When RhLaGe3 in I4mm is calculated with DFT (LDA), the near-Fermi-level density of states (DOS, window half-width ≈ 0.2 eV) is 0.314 states/eV per atom.
We ran DFT-PBEsol on TaK3O8 in I-42m (biaxial ε_∥ = +0.75%, (001) plane) and found that its volume is 15.1 Å3/atom.
We ran DFT-PBE on Li2LuInO4 in I-4m2 and found that its lowest zone-center optical phonon frequency (negative if imaginary) is 83.16 1/cm.
When Cu2AgAl in P-3m1 is calculated with DFT-PBEsol, the ρ is 7.917 g cm⁻³, the mean nearest-neighbour distance is 2.587 angstrom, the a-axis lattice constant is 2.754 angstrom, the c-axis length is 8.367 angstrom and the average distance from the Al site to its 12 nearest neighbors is 2.649 angstrom.